Within optB88-vdW//rev-vdW-DF2, the elementary step SiHCl3* → SiHCl2* + Cl* on the Si termination of Mo3Si(110) at 5.9 nm⁻² I precoverage (A = 1.35 nm²) (remark: not checked against measurements; an adsorbed state may be short-lived) is found to have a Δ_rE for separately adsorbed species of 1.74 eV.
The (Ti_Zr + Ca_Zr) complex in monoclinic ZrO2 in P21/c (net charge -2 e) was studied in r²SCAN, where its Bader atomic charge at a single O site (distance to defect centre: 4.2 Å) equals -1.36 e and its Bader atomic charge at a single Zr site (distance to defect centre: 4.2 Å) equals 2.63 e.
Within harmonic transition-state theory on RPBE//rev-vdW-DF2, the reaction AlH3(N(CH3)3)* → AlH2(N(CH3)3)* + H* on Al/Ir-terminated IrAl(110) precovered with 9.8 F per nm² (A = 1.02 nm²) (remark: the surface itself rearranges; a bond is so stretched that an adsorbate may be little more than its pieces; the layer rearranges into a lower form than its reference; it may split as it lands; the layer has a lower arrangement that the search missed; counts from the reactant's rearranged layer; the top may be too high, as its layer is in a higher form than the reactant's; the search may have missed a lower arrangement of the layer; may include a further rebuilding of the surface; may be too fast, as any rise to the separated fragments isn't counted) is found to have a log10 k_f(200 °C) in s⁻¹ of 9.1, a log10 k_f(300 °C) in s⁻¹ of 9.8 and a log10 k_f(400 °C) in s⁻¹ of 10.3.
A Ga atom (bonded to 5 O at 1.85 to 2.04 Å) in amorphous phase of In-Ga-Zn-O with 1:2:1 cation stoichiometry (defect-free quenched configuration #8) was studied in r²SCAN (remark: such values missed their lab check; a learned potential made the glass), where its ⁷¹Ga NMR quadrupolar coupling parameter C_Q equals 12.9 MHz and its asymmetry parameter of the nuclear quadrupole interaction equals 0.25.
Within LDA, oxygen-deficient Ga-doped rutile TiO2 (2 Ti-site Ga and 1 O vacancy in 8 f.u.) ((101) epilayer commensurately strained on IrO2, most stable atomic arrangement identified, sp. gr. P1, crystallographic axes of ideal rutile) (remark: not checked against measurements; for one orientation of the dopants; the film keeps a shear from its dopants' order) is found to have an a of 4.592 Å, a b-axis length of 4.440 Å and a unit-cell dimension c of 2.957 Å.
the second transition state in the aqueous oxidation of the Zn-S bond of Zn(OH)(H2O)2-SH (a cluster model of ZnS) by Br2 (3 further explicit waters, etchant at 1 mol/L, multistep oxidation; at this point: Br-Br breaks and 2 H transfers) was studied in ωB97M-V/SMD//B3LYP-D4, where its Zn-S Wiberg bond order (bond to the leaving group) equals 0.25, its IAO charge on the central Zn atom equals 1.51 e and its intrinsic atomic orbital (IAO) charge of the departing sulfur equals -0.39 e.
The (Mg_Al + Ca_Al) complex in AlN (charge -1, spin 1/2, about Cs symmetry, nucleus: N with 2 Al at 1.86 Å, 1 Mg at 2.08 Å and 1 Ca at 2.19 Å, with the most spin) was studied in r²SCAN on HSE06 geometries, where its e²Qq/h (¹⁴N) equals 5.17 MHz and its Voronoi spin population of the atom equals 0.725 electrons.
Within CCSD(T)//ωB97X-D3(BJ), the gas-phase dissociative ionization e⁻ + HfCpBr2 → HfBr2⁺ + Cp + 2 e⁻ (remark: not checked against measurements) is found to have a 0 K thermochemical threshold energy of 12.20 eV.